Computed values

Calculations on a surface Cl atom (bonded to Si of the adsorbate; 0.1 Å below the adsorbate-free surface's top heavy atom) beside reacted SiCl2 (turned into Cl3Si (with Cl from the slab, on Si)) on Si(100)-(2×1), with one Cl on each dimer atom (coverage 0.85 per nm²) with r²SCAN on r²SCAN+rVV10 geometries (remark: other products may be lower) yield a ground-state q$_{Bader}$(Cl) of -0.74 e and a Bader charge of Cl with the core hole (hole charge included) of -0.03 e.

With HSE06-D3(BJ)//r²SCAN+rVV10 with a CCSD(T) cluster correction, we obtain for the reaction O-H* + SiH2Me2 → O-SiHMe2* + H2 (first ligand exchange) on α-cristobalite SiO2(101) with 4.9 single silanols per nm² (1.63 nm² cell) (remark: not checked against measurements) an adsorption energy E$_{ads}$ of the reactant (negative = exothermic) of -0.40 eV, a reaction energy from separated reactants to separated products of -1.31 eV, an E(adsorbed products before desorption) − E(separated reactants) of -1.37 eV and a gaseous product desorption energy of 0.06 eV.

Calculations on Ni on B's site in BN (space group F-43m) (net spin 2 μB at charge -1 and 1 μB at charge -2) with DD-r²SCAN yield a configuration coordinate displacement ΔQ for the -1/-2 transition of 0.69 amu^½ Å and a largest atom displacement on changing charge state, -1/-2 of 0.06 Å.

With HSE06, we obtain for the (V$_{O}$ + V$_{O}$) complex in θ-alumina (charge +1, spin 1/2, on the O site with 3 Al at a mean 1.83 Å and the O site with 3 Al at a mean 1.79 Å, about C1 symmetry, nucleus: Al with 3 O at 1.77 to 1.82 Å, 2.62 Å from the atom with the most spin) (remark: this charge is never the stable one; the isotropic part lacks core polarization) an isotropic ²⁷Al HFCC of 129 MHz and a b(²⁷Al) = (A$_{∥}$ − A$_{iso}$)/2 of 7.95 MHz.

Calculations on an O atom (bonded to 2 Ga and 1 Zn; 3.55 Å from the defect) at an O vacancy holding two H (charge +2; as one H on metal and a hydroxyl; the missing O was bonded to 2 In and 2 Zn; nearest metals Zn at 1.9 Å, In at 2.2 Å, In at 2.5 Å, Zn at 2.6 Å and Ga at 3.3 Å) in a-In–Ga–Zn–O with cation ratio In:Ga:Zn = 1:1:2 with LAK on r²SCAN geometries (remark: such values missed their lab check; a learned potential made the glass) yield a ¹⁷O NMR quadrupolar coupling parameter C_Q of 4.46 MHz.

Calculations on an O vacancy binding two H atoms in amorphous In-Zn-O (In:Zn = 1:5) (site-averaged) with HSE06 (relaxed in HSE06) + transition-state theory with r²SCAN prefactors (remark: a learned potential made the glass; not checked against measurements; in r2SCAN it would probably ionise first at some sites; a larger cell would probably lower r2SCAN's barrier at most sites) yield a log10 of the lowest-barrier hop rate per second, two H on metals → H$_{2}$, charge 0, 100 °C of -4.6 and a log10 of the lowest-barrier hop rate per second, two H on metals → H$_{2}$, charge 0, 250 °C of 0.6.

With PBEsol, we obtain for the band of the bend of GeH bonded to three Ge (2 modes per cell) at the reacting site after the step AsH3(g) → AsH2* + H* (at the two atoms of one dimer (bare Ge and bare Ge)) on clean Ge(001)-2×1 (2.6 nm² cell) (remark: the product may have lower forms) an intensity-weighted mean harmonic frequency of 523 cm^-1.

With rev-vdW-DF2 on r²SCAN+rVV10 geometries, we obtain for the reaction Al-O + H2 → Al-H + H-O of one molecule with one Al-O bond in Al$_{2}$SiO$_{5}$ in the amorphous state (single site chosen for a low-energy TS and product: bond length 1.7 Å, Al under attack bound to 4 O, departing O bound to 2 Al with a bond angle of 126°) (remark: the same calculation in r2SCAN+rVV10 missed its lab check on reaction energies; a learned potential made the glass; the search is unsure in glasses with a metal; the attacked bond doesn't fully break) an energy of the product minus that of the free molecule plus the empty glass of 0.34 eV.

With r²SCAN ΔSCF on r²SCAN+rVV10 geometries, we obtain for a surface Zr atom (bonded to 6 O; 1.2 Å below the adsorbate-free surface's top heavy atom) beside the adsorbed product of the step O-H* + (O)2Zr(C5H5)(NMe2)* → (O)3Zr(C5H5)* + HNMe2 (earlier: ZrCp(NMe2)3 binds at O-H and loses NMe2 as HNMe2, then the grafted group loses NMe2 as HNMe2 to another O-H) on hydroxylated monoclinic ZrO2(-111), with 4.5 bridging OH per nm² (coverage 0.75 per nm²) (remark: its lab check passed, but had no case like this; its calibration, in a metal, may not carry over; the product may have lower forms; less sure for a transition metal in a compound) a Zr 3d5/2 core-level binding energy (CLBE, from the surface's pre-adsorption vacuum level, aligned to one measured peak) of 186.67 eV.

Calculations on a C atom (in C11H24HfN3; bonded to 3 H and N; C-N 1.46 Å; one of 4 alike) of reacted HfCp(NMe2)3 (turned into C11H24HfN3 (with H from the slab, on Hf and O)) on monoclinic HfO$_{2}$(001) hydroxylated to 7.6 bridged OH groups/nm² (coverage = 0.95/nm2) with PBEsol ΔSCF on r²SCAN+rVV10 geometries (remark: its lab check passed, but had no case like this; other products may be lower) yield a C 1s core-level binding energy (CLBE, from the surface's pre-adsorption vacuum level, aligned to one measured peak) of 290.89 eV.

Calculations on an O atom (bonded to C; O-C 1.14 Å; one of 2 alike) of intact adsorbed dicobalt hexacarbonyl tert-butylacetylene on bare Ir(111) slab (coverage = 0.63/nm2) with r²SCAN ΔSCF on r²SCAN+rVV10 geometries (remark: its lab check passed, but had no case like this; partly dissociated, with a bond stretched by over 18%; at best metastable, as a reacted form is lower; a charge-transfer final state, so the main line may lie higher) yield an E$_{B}$(O 1s) (E$_{F}$ = 0, calibrated to one experimental line) of 532.32 eV.

With r²SCAN, we obtain for Si on Hf's site next to a vacancy of O in HfZrO4 (space group Pc) (on the O site with 2 Hf + 1 Zr neighbours at a mean 2.11 Å, net spin 0 μB at charge 0 and 1 μB at charge -1, in a metastable form at charge 0) (remark: one vibration describes it poorly; the host also self-traps holes; from an extrapolated curve; such barriers missed their lab check, and real ones can be far lower) a non-radiative hole-capture barrier by Marcus theory, starting from charge state -1 of 2.00 eV.

Calculations on one Zr atom on free-standing monolayer 1T-PtSe2 with one Pt vacancy (where it lands from below) with r²SCAN+rVV10 (remark: the atom pulls one of the sheet's from its place) yield a Bader charge on the Zr atom of 1.77 e, a Hirshfeld spin population of Zr, N↑ − N↓ of 0.00 Bohr magnetons, a spin moment of the whole cell (N↑ − N↓) of 0.0 Bohr magnetons, a shortest Zr-Pt distance of 2.46 Å and a shortest Zr-Se distance of 2.81 Å.

Calculations on the (N$_{O}$ + V$_{La}$) complex in rhombohedral perovskite lanthanum aluminate (lowest-energy structure taken separately for each charge) with HSE06 (remark: rough, as the host's stress is far from linear; not checked against measurements) yield a trace of the relaxation volume tensor for q = -3, E$_{F}$ at the VBM of 2.9 Å^3 and a relaxation volume of the defect with charge -3, electron chemical potential at the CBM of 7.3 Å^3.

Calculations on hexafluorobutadiene adsorbed on bare MgO(100) (coverage 0.71 per nm², reacted: split into C4F5 (on Mg and O) and F (on Mg), 1 C-F bond opened) with rev-vdW-DF2//r²SCAN+rVV10 (remark: not checked against measurements; other products may be lower) yield an E$_{ads}$ for reactive adsorption from the gas phase (negative if exothermic) of -2.64 eV.

With HSE06, we obtain for V_Si near the polar-face nitrided SiO$_{2}$–4H-SiC interface (5.8 Å into the 4H-SiC from interface 1, the Si face, (0001), of 4H-SiC against nitrided SiO2, at a site bonded to 4 C, Fermi level at the VBM of 4H-SiC, against Si) (remark: one site in one model; the defect moves or rebonds away from this site; includes a wider rearrangement of the stack; not checked against measurements) an E$_{f}$ (q = +1) of 4.73 eV.